Simulation summary

Within DFT-LDA, RbMgCrBr₆ in P312 is found to have a theoretical E_gap of 1.40 eV.
Within r2SCAN+SOC, Pd₈Ga₂Bi in C2/m (on the lattice of Pd8Si2Bi) is found to have a theoretical E_gap of 0.00 eV.